Simulation summary

Crystal & Symmetry & System & Theory & Result \\
\hline
Hf$_2$TiVO$_8$ & Pmmm & - & DFT (PBEsol) & spin polarisation in the vicinity of the Fermi level 95.18 %; largest local spin magnetic moment μ$_{spin}$ 0.959 μ_B; E − E(Imm2 ordering) 14.33 meV/atom \\
UCuSb & P6$_3$/mmc & - & DFT (PBEsol) & spin polarisation in the vicinity of the Fermi level 24.71 %; largest local spin magnetic moment μ$_{spin}$ 1.966 μ_B \\
Fe (iron) & Fm$\bar{3}$m & +1.5% uniaxial strain along [111], other dimensions held & GW (G₀W₀@PBE) & spin polarisation in the vicinity of the Fermi level -3.74 % \\
V$_2$Sn$_3$S$_6$Se$_4$ & P3m1 & - & r2SCAN+rVV10 & spin polarisation in the vicinity of the Fermi level 69.32 %; largest local spin magnetic moment μ$_{spin}$ 1.400 μ_B \\